Calculated properties

Crystal, System, Functional, Remark, Result
free pair of neutral beryllium and palladium atoms, "lowest state found, E_int/Vnn, with Vnn the nuclear repulsion energy", scalar-relativistic r2SCAN, not checked against measurements, screening function of the repulsive pair potential at 0.9 Å 0.0164; screening function of the repulsive pair potential at 1 Å 0.0105; screening function of the repulsive pair potential at 1.1 Å 0.00649; screening function of the repulsive pair potential at 1.2 Å 0.00373; screening function of the repulsive pair potential at 1.3 Å 0.00181; screening function of the repulsive pair potential at 1.4 Å 0.000460
free pair of neutral copper and krypton atoms, "lowest state found, E_int/Vnn, with Vnn the nuclear repulsion energy", scalar-relativistic r2SCAN, not checked against measurements, screening function of the repulsive pair potential at 0.6 Å 0.0374; screening function of the repulsive pair potential at 0.7 Å 0.0252; screening function of the repulsive pair potential at 0.8 Å 0.0162; screening function of the repulsive pair potential at 0.9 Å 0.0107; screening function of the repulsive pair potential at 1 Å 0.00727; screening function of the repulsive pair potential at 1.1 Å 0.00503
an isolated pair of neutral Co and Os atoms, "lowest electronic state found, the interaction energy over the bare nuclei's repulsion", scalar-relativistic r2SCAN, "not checked against measurements; r2SCAN's free Co atom has a configuration that isn't the lowest in CCSD(T); lacks spin-orbit coupling, which matters here", screening function of the repulsive pair potential at 1 Å 0.00457; screening function of the repulsive pair potential at 1.1 Å 0.00295; screening function of the repulsive pair potential at 1.2 Å 0.00186; screening function of the repulsive pair potential at 1.3 Å 0.00114; screening function of the repulsive pair potential at 1.4 Å 0.000676; screening function of the repulsive pair potential at 1.5 Å 0.000374
free pair of neutral neon and xenon atoms, "lowest state found, E_int/Vnn, with Vnn the nuclear repulsion energy", scalar-relativistic r2SCAN, this method missed its lab check on noble gases' repulsion below 80 eV, screening function of the repulsive pair potential at 3 Å 2.8e-05; screening function of the repulsive pair potential at 3.25 Å 7.13e-06